When a Sc(0001)/CaF$_{2}$(110) stack is calculated with r2SCAN+rVV10, the spacing is 2.37 Å.
We ran r2SCAN+rVV10 on a Pt(111)/LaAlO$_{3}$(10$\bar{1}$4) stack and found that its spacing is 1.98 Å.
When a Pd(111)/LiF(110) stack is calculated with r2SCAN+rVV10, the spacing is 2.46 Å.
When a Sb(0001)/NbN(110) stack is calculated with r2SCAN+rVV10, the spacing is 2.50 Å.
When a Pt(001)/LaGaO$_{3}$(120) stack is calculated with r2SCAN+rVV10, the spacing is 1.85 Å.
We ran r2SCAN+rVV10 on an Al(001)/Sr-terminated SrHfO$_{3}$(101) stack and found that its spacing is 2.37 Å.
We ran r2SCAN+rVV10 on TiAl(101) on OsB2(110) (ruthenium diboride structure) and found that its spacing is 1.78 Å.
We ran r2SCAN+rVV10 on an Os(0001)/BaO-terminated BaSnO$_{3}$(001) stack (remark: the interface didn't stay intact) and found that its spacing is 2.11 Å.
When a RuAl(110)/CaWO$_{4}$(001) stack is calculated with r2SCAN+rVV10, the spacing is 1.74 Å.
We ran r2SCAN+rVV10 on a Re(0001)/YVO$_{4}$(100) stack and found that its spacing is 1.91 Å.
We ran r2SCAN+rVV10 on a Pt$_{3}$Sn(111)/diamond-structured C(110) stack and found that its spacing is 1.89 Å.
We ran r2SCAN+rVV10 on a Cd(0001)/LaAlO$_{3}$(10$\bar{1}$4) stack and found that its spacing is 2.61 Å.
When a Mo(110)/tetragonal zirconia-structured HfO$_{2}$(101) stack is calculated with r2SCAN+rVV10, the spacing is 1.34 Å.
We ran r2SCAN+rVV10 on an Ir(111)/Mo-terminated Mo$_{2}$B(001) stack and found that its spacing is 2.21 Å.
We ran r2SCAN+rVV10 on Rh(111) on TiO2(110) (brookite structure) and found that its spacing is 1.65 Å.
We ran r2SCAN+rVV10 on a Bi(0001)/InTaO$_{4}$(010) stack and found that its spacing is 2.38 Å.
We ran r2SCAN+rVV10 on a W(110)/Ca-terminated CaZrO$_{3}$(010) stack and found that its spacing is 2.31 Å.
When a Cr(110)/corundum-structured Ga$_{2}$O$_{3}$(01$\bar{1}$2) stack is calculated with r2SCAN+rVV10, the spacing is 1.12 Å.
We ran r2SCAN+rVV10 on a Ni(111)/CeO$_{2}$(111) stack and found that its spacing is 1.43 Å.
We ran r2SCAN+rVV10 on a Tl(0001)/LaScO$_{3}$(010) stack and found that its spacing is 2.11 Å.
We ran r2SCAN+rVV10 on Ag(111) on MgSiN2(100) (β-NaFeO2 structure) and found that its spacing is 2.23 Å.
When a Cu(111)/Hf-terminated SrHfO$_{3}$(010) stack is calculated with r2SCAN+rVV10, the spacing is 2.19 Å.
When a Pt(001)/YF$_{3}$(111) stack is calculated with r2SCAN+rVV10, the spacing is 1.89 Å.
When an Al(111)/TeO$_{2}$(101) stack is calculated with r2SCAN+rVV10 (remark: the interface didn't stay intact), the spacing is -0.25 Å.
When Cr(110) on YF3(001) (β-YF3 structure) is calculated with r2SCAN+rVV10, the spacing is 1.57 Å.
We ran r2SCAN+rVV10 on a RuAl(110)/KCl(001) stack and found that its spacing is 2.92 Å.
We ran r2SCAN+rVV10 on a Ni(111)/LaOBr(001) stack and found that its spacing is 2.38 Å.
We ran r2SCAN+rVV10 on a Fe(110)/Sc$_{2}$O$_{3}$(110) stack and found that its spacing is 1.78 Å.
We ran r2SCAN+rVV10 on a Sn(100)/AlF$_{3}$(01$\bar{1}$2) stack and found that its spacing is 2.83 Å.
We ran r2SCAN+rVV10 on Au(111) on HfO2(001) (baddeleyite structure) and found that its spacing is 2.07 Å.
When a Pd(001)/BaO-terminated BaZrO$_{3}$(001) stack is calculated with r2SCAN+rVV10, the spacing is 2.37 Å.
When a Rh(111)/corundum-structured Al$_{2}$O$_{3}$(01$\bar{1}$2) stack is calculated with r2SCAN+rVV10, the spacing is 2.06 Å.